DFT results

- B-type thulium pyrosilicate: r2SCAN n(Tm 5d) per atom summed over filled states 1.1, DOS-weighted average of E − E_VBM over occupied Tm 5d states -3.30 eV, n(Si 3p) per atom summed over filled states 0.9, DOS-weighted average of E − E_VBM over occupied Si 3p states -4.41 eV, n(O 2p) per atom summed over filled states 5.1, DOS-weighted average of E − E_VBM over occupied O 2p states -2.76 eV
- ScMoGe [Pnma, #62]: r2SCAN closest Mo–Ge contact distance 2.59 Å, closest Sc–Ge contact distance 2.78 Å
- titanium sesquioxide [P-1, #2]: HSE06 maximum magnitude of the atomic-sphere moment μ(Ti) 0.65 μ_B
- SrPtZn2Sn [Imm2, #44]: r2SCAN (ρλ)_max (worst transport axis) 21.8 ×10⁻¹⁶ Ω m²
- LaPdScSe3 [P2_1/m, #11]: r2SCAN heat of formation -1.78 eV per atom
- Ba3TaN3Cl2 [P6_3cm, #185]: r2SCAN average Bader volume of Ba 26.2 Å^3, average Bader volume of Ta 12.7 Å^3, average Bader volume of N 20.1 Å^3, average Bader volume of Cl 29.4 Å^3
- NaMg2V3O10 [P-1, #2]: r2SCAN V_zz(Na) 1.17 ×10²¹ V/m², asymmetry parameter of the electric field gradient at Na 0.33, magnitude of the Na quadrupole coupling constant 2.95 MHz, highest Na NQR frequency 1.50 MHz
- Mn2SnSe4 [Pnma, #62]: r²SCAN+rVV10 average Bader volume of Mn 12.8 Å^3, average Bader volume of Sn 20.7 Å^3, average Bader volume of Se 31.0 Å^3
- C12H16N2O4S [C2, #5]: r²SCAN with spin–orbit coupling spin splitting of the valence band 2 meV, magnitude of the conduction-band spin splitting 0.00 meV
- CuAu2Br6 [P21/c]: r²SCAN+rVV10 Cu 3d contribution to N(E_F) in states per eV per Cu atom 0.065, Au 5d contribution to N(E_F) in states per eV per Au atom 0.071, Br 4p contribution to N(E_F) in states per eV per Br atom 0.056
- LiBa2Si3 [Fddd]: r2SCAN heat of formation -0.52 eV per atom
- ordered CaMg0.5Zn1.5Au2 [P-4m2, #115]: r2SCAN optical reflectivity R at 450 nm 73 %, optical reflectivity R at 550 nm 76 %, optical reflectivity R at 633 nm 78 %, optical reflectivity R at 650 nm 80 %